harmonic transition-state theory on rev-vdW-DF2 run on scission of surface-bound Ru(PF3)5 into surface-bound Ru(PF3)4 and PF3 on Ru(0001) predosed with O to 5.0 atoms/nm², simulation cell of 1.59 nm² in the surface plane (remark: this method missed its lab check on clean surfaces' barriers; the barrier may be too high, as the path starts above the reactants' lowest state; may be too fast, as any rise to the separated fragments isn't counted; further bonds break past the saddle) finished: log10 of the forward rate constant in s⁻¹ at 200 °C = -3.9, log10 of the forward rate constant in s⁻¹ at 300 °C = -1.1, log10 of the forward rate constant in s⁻¹ at 400 °C = 0.9, log10 of the reactive sticking probability at 300 °C, assuming no blocking by the layer = -13.7
harmonic transition-state theory on optB88-vdW//rev-vdW-DF2 run on reaction Ir(CH2CHCHCH2)(Cp)* + O* → Ir(CH2CHCCH2)(Cp)* + OH* on Ir(211) precovered with 7.7 O per nm², simulation cell of 1.82 nm² in the surface plane (remark: the same calculation in rev-vdW-DF2 missed its lab check on clean surfaces' barriers; may be too fast, as any rise to the separated fragments isn't counted) finished: log10 of the forward reaction rate per site in s⁻¹ at unit coverages and 200 °C = 1.1, log10 of the forward reaction rate per site in s⁻¹ at unit coverages and 300 °C = 3.3, log10 of the forward reaction rate per site in s⁻¹ at unit coverages and 400 °C = 4.8